Calculated properties

Li4P4O8N4H4·4H2O (No. 2) | DFT-r2SCAN | formation enthalpy: -1.49 eV/atom